Computed values

crystal, case, functional, remark, result
gaseous Al(CH3CH(CH2)CH3)3, "N2 bath gas at 100 Pa, reactant at 10 Pa", unimolecular rate theory on ωB97M-V//PBE0-D3(BJ), this method missed its lab check on main-group rates, "decadic logarithm of the overall unimolecular decomposition rate by single-step reactions, in s⁻¹, at 100 °C -1.9; decadic logarithm of the overall unimolecular decomposition rate by single-step reactions, in s⁻¹, at 200 °C 1.4; decadic logarithm of the overall unimolecular decomposition rate by single-step reactions, in s⁻¹, at 300 °C 3.6; decadic logarithm of the overall unimolecular decomposition rate by single-step reactions, in s⁻¹, at 400 °C 5.1; T at which k_uni,tot = 0.01 s⁻¹ (one-step decomposition) 100 °C"
gaseous Al(N(CH3)2)Br2, "N2 bath gas at 100 Pa, reactant at 10 Pa", unimolecular rate theory on PBE0-D3(BJ), the same calculation in ωB97M-V missed its lab check on main-group rates, "decadic logarithm of the overall unimolecular decomposition rate by single-step reactions, in s⁻¹, at 100 °C -9.1; decadic logarithm of the overall unimolecular decomposition rate by single-step reactions, in s⁻¹, at 200 °C -4.3; decadic logarithm of the overall unimolecular decomposition rate by single-step reactions, in s⁻¹, at 300 °C -1.2; decadic logarithm of the overall unimolecular decomposition rate by single-step reactions, in s⁻¹, at 400 °C 1.0; T at which k_uni,tot = 0.01 s⁻¹ (one-step decomposition) 270 °C"
gaseous Zn(N(CH3)2)(C2H5), "N2 bath gas at 100 Pa, reactant at 10 Pa", unimolecular rate theory on r2SCAN-D4//PBE0-D3(BJ), the same calculation in ωB97M-V missed its lab check on main-group rates, "decadic logarithm of the overall unimolecular decomposition rate by single-step reactions, in s⁻¹, at 100 °C -9.7; decadic logarithm of the overall unimolecular decomposition rate by single-step reactions, in s⁻¹, at 200 °C -4.9; decadic logarithm of the overall unimolecular decomposition rate by single-step reactions, in s⁻¹, at 300 °C -1.8; decadic logarithm of the overall unimolecular decomposition rate by single-step reactions, in s⁻¹, at 400 °C 0.4; T at which k_uni,tot = 0.01 s⁻¹ (one-step decomposition) 295 °C"
gaseous Al(Me-amd)(C2H5)2, "10 Pa in 100 Pa of N2, Me-amd: N,N'-dimethylacetamidinate", unimolecular rate theory on CCSD(T)//PBE0-D3(BJ), the same calculation in ωB97M-V missed its lab check on main-group rates, "decadic logarithm of the overall unimolecular decomposition rate by single-step reactions, in s⁻¹, at 100 °C -16.5; decadic logarithm of the overall unimolecular decomposition rate by single-step reactions, in s⁻¹, at 200 °C -10.2; decadic logarithm of the overall unimolecular decomposition rate by single-step reactions, in s⁻¹, at 300 °C -6.1; decadic logarithm of the overall unimolecular decomposition rate by single-step reactions, in s⁻¹, at 400 °C -3.2; T at which k_uni,tot = 0.01 s⁻¹ (one-step decomposition) 450 °C"
gaseous Al(N(CH3)2)2(Me-amd), "10 Pa in 100 Pa of N2, Me-amd: N,N'-dimethylacetamidinate", unimolecular rate theory on CCSD(T)//PBE0-D3(BJ), the same calculation in ωB97M-V missed its lab check on main-group rates, "decadic logarithm of the overall unimolecular decomposition rate by single-step reactions, in s⁻¹, at 100 °C -13.3; decadic logarithm of the overall unimolecular decomposition rate by single-step reactions, in s⁻¹, at 200 °C -8.0; decadic logarithm of the overall unimolecular decomposition rate by single-step reactions, in s⁻¹, at 300 °C -4.5; decadic logarithm of the overall unimolecular decomposition rate by single-step reactions, in s⁻¹, at 400 °C -2.0; T at which k_uni,tot = 0.01 s⁻¹ (one-step decomposition) 400 °C"
gaseous Ti(N(CH3)2)3Cp, "N2 bath gas at 100 Pa, reactant at 10 Pa", unimolecular rate theory on ωB97M-V//PBE0-D3(BJ), this method missed its lab check on main-group rates, "decadic logarithm of the overall unimolecular decomposition rate by single-step reactions, in s⁻¹, at 100 °C -5.3; decadic logarithm of the overall unimolecular decomposition rate by single-step reactions, in s⁻¹, at 200 °C -1.6; decadic logarithm of the overall unimolecular decomposition rate by single-step reactions, in s⁻¹, at 300 °C 0.9; decadic logarithm of the overall unimolecular decomposition rate by single-step reactions, in s⁻¹, at 400 °C 2.6; T at which k_uni,tot = 0.01 s⁻¹ (one-step decomposition) 185 °C"
gaseous PtO2, 10 Pa in 100 Pa of N2, unimolecular rate theory on CCSD(T)//PBE0-D3(BJ), the same calculation in ωB97M-V missed its lab check on main-group rates, "decadic logarithm of the overall unimolecular decomposition rate by single-step reactions, in s⁻¹, at 100 °C -45.4; decadic logarithm of the overall unimolecular decomposition rate by single-step reactions, in s⁻¹, at 200 °C -33.6; decadic logarithm of the overall unimolecular decomposition rate by single-step reactions, in s⁻¹, at 300 °C -25.9; decadic logarithm of the overall unimolecular decomposition rate by single-step reactions, in s⁻¹, at 400 °C -20.6"
gaseous Al(CH3CH(CH2)CH3)2(CH3O), 10 Pa in 100 Pa of N2, unimolecular rate theory on r2SCAN-D4//PBE0-D3(BJ), the same calculation in ωB97M-V missed its lab check on main-group rates, "decadic logarithm of the overall unimolecular decomposition rate by single-step reactions, in s⁻¹, at 100 °C -6.5; decadic logarithm of the overall unimolecular decomposition rate by single-step reactions, in s⁻¹, at 200 °C -2.4; decadic logarithm of the overall unimolecular decomposition rate by single-step reactions, in s⁻¹, at 300 °C 0.3; decadic logarithm of the overall unimolecular decomposition rate by single-step reactions, in s⁻¹, at 400 °C 2.3; T at which k_uni,tot = 0.01 s⁻¹ (one-step decomposition) 210 °C"
gaseous Al(C2H5)2I, "N2 bath gas at 100 Pa, reactant at 10 Pa", unimolecular rate theory on PBE0-D3(BJ), the same calculation in ωB97M-V missed its lab check on main-group rates, "decadic logarithm of the overall unimolecular decomposition rate by single-step reactions, in s⁻¹, at 100 °C -5.9; decadic logarithm of the overall unimolecular decomposition rate by single-step reactions, in s⁻¹, at 200 °C -1.9; decadic logarithm of the overall unimolecular decomposition rate by single-step reactions, in s⁻¹, at 300 °C 0.7; decadic logarithm of the overall unimolecular decomposition rate by single-step reactions, in s⁻¹, at 400 °C 2.6; T at which k_uni,tot = 0.01 s⁻¹ (one-step decomposition) 195 °C"
gaseous AlHF2, "N2 bath gas at 100 Pa, reactant at 10 Pa", unimolecular rate theory on PBE0-D3(BJ), the same calculation in ωB97M-V missed its lab check on main-group rates, "decadic logarithm of the overall unimolecular decomposition rate by single-step reactions, in s⁻¹, at 100 °C -29.2; decadic logarithm of the overall unimolecular decomposition rate by single-step reactions, in s⁻¹, at 200 °C -20.5; decadic logarithm of the overall unimolecular decomposition rate by single-step reactions, in s⁻¹, at 300 °C -15.0; decadic logarithm of the overall unimolecular decomposition rate by single-step reactions, in s⁻¹, at 400 °C -11.1"
gaseous Al(CH3CH(CH2)CH3)2Cl, 10 Pa in 100 Pa of N2, unimolecular rate theory on PBE0-D3(BJ), the same calculation in ωB97M-V missed its lab check on main-group rates, "decadic logarithm of the overall unimolecular decomposition rate by single-step reactions, in s⁻¹, at 100 °C -2.4; decadic logarithm of the overall unimolecular decomposition rate by single-step reactions, in s⁻¹, at 200 °C 0.9; decadic logarithm of the overall unimolecular decomposition rate by single-step reactions, in s⁻¹, at 300 °C 3.0; decadic logarithm of the overall unimolecular decomposition rate by single-step reactions, in s⁻¹, at 400 °C 4.5; T at which k_uni,tot = 0.01 s⁻¹ (one-step decomposition) 110 °C"
gaseous AlH(N(CH3)2)2, "N2 bath gas at 100 Pa, reactant at 10 Pa", unimolecular rate theory on ωB97M-V//PBE0-D3(BJ), this method missed its lab check on main-group rates, "decadic logarithm of the overall unimolecular decomposition rate by single-step reactions, in s⁻¹, at 100 °C -12.0; decadic logarithm of the overall unimolecular decomposition rate by single-step reactions, in s⁻¹, at 200 °C -6.6; decadic logarithm of the overall unimolecular decomposition rate by single-step reactions, in s⁻¹, at 300 °C -3.1; decadic logarithm of the overall unimolecular decomposition rate by single-step reactions, in s⁻¹, at 400 °C -0.7; T at which k_uni,tot = 0.01 s⁻¹ (one-step decomposition) 340 °C"
gaseous AlHCl2, "N2 bath gas at 100 Pa, reactant at 10 Pa", unimolecular rate theory on ωB97M(2)//PBE0-D3(BJ), the same calculation in ωB97M-V missed its lab check on main-group rates, "decadic logarithm of the overall unimolecular decomposition rate by single-step reactions, in s⁻¹, at 100 °C -29.0; decadic logarithm of the overall unimolecular decomposition rate by single-step reactions, in s⁻¹, at 200 °C -20.4; decadic logarithm of the overall unimolecular decomposition rate by single-step reactions, in s⁻¹, at 300 °C -14.8; decadic logarithm of the overall unimolecular decomposition rate by single-step reactions, in s⁻¹, at 400 °C -11.0"
gaseous IrO2, "N2 bath gas at 100 Pa, reactant at 10 Pa", unimolecular rate theory on ωB97M-V//PBE0-D3(BJ), this method missed its lab check on main-group rates; spin-contaminated, "decadic logarithm of the overall unimolecular decomposition rate by single-step reactions, in s⁻¹, at 100 °C -51.7; decadic logarithm of the overall unimolecular decomposition rate by single-step reactions, in s⁻¹, at 200 °C -38.8; decadic logarithm of the overall unimolecular decomposition rate by single-step reactions, in s⁻¹, at 300 °C -30.4; decadic logarithm of the overall unimolecular decomposition rate by single-step reactions, in s⁻¹, at 400 °C -24.5"
gaseous SiI(CH3)3, 10 Pa in 100 Pa of N2, unimolecular rate theory on PBE0-D3(BJ), the same calculation in ωB97M-V missed its lab check on main-group rates; faster routes may be missing, "decadic logarithm of the overall unimolecular decomposition rate by single-step reactions, in s⁻¹, at 100 °C -26.9; decadic logarithm of the overall unimolecular decomposition rate by single-step reactions, in s⁻¹, at 200 °C -17.5; decadic logarithm of the overall unimolecular decomposition rate by single-step reactions, in s⁻¹, at 300 °C -11.7; decadic logarithm of the overall unimolecular decomposition rate by single-step reactions, in s⁻¹, at 400 °C -7.9; T at which k_uni,tot = 0.01 s⁻¹ (one-step decomposition) 625 °C"
gaseous Zn(C2H5)Cl, "N2 bath gas at 100 Pa, reactant at 10 Pa", unimolecular rate theory on CCSD(T)//PBE0-D3(BJ), the same calculation in ωB97M-V missed its lab check on main-group rates, "decadic logarithm of the overall unimolecular decomposition rate by single-step reactions, in s⁻¹, at 100 °C -17.8; decadic logarithm of the overall unimolecular decomposition rate by single-step reactions, in s⁻¹, at 200 °C -11.3; decadic logarithm of the overall unimolecular decomposition rate by single-step reactions, in s⁻¹, at 300 °C -7.0; decadic logarithm of the overall unimolecular decomposition rate by single-step reactions, in s⁻¹, at 400 °C -4.0; T at which k_uni,tot = 0.01 s⁻¹ (one-step decomposition) 490 °C"